Simulation summary

MoOCl* → MoCl* + O* on Mo(110) by rev-vdW-DF2 -> stretched Mo-O bond length in the TS geometry (bond breaking) 2.83 Å, TS imaginary mode frequency with a frozen slab (absolute value) 66 cm^-1, net Bader charge of the adsorbate at the transition state -1.34 e, zero-point energy contribution to the forward activation barrier -0.02 eV
MoO(OH)Cl₂* + H* → MoOCl₂* + H₂O* on the Si-terminated (101̄1) surface of hexagonal MoSi₂ by rev-vdW-DF2 -> stretched Mo-O bond length in the TS geometry (bond breaking) 2.30 Å, length of the forming O-H bond in the transition state 1.23 Å, TS imaginary mode frequency with a frozen slab (absolute value) 1235 cm^-1, net Bader charge of the adsorbate at the transition state -1.63 e, zero-point energy contribution to the forward activation barrier -0.09 eV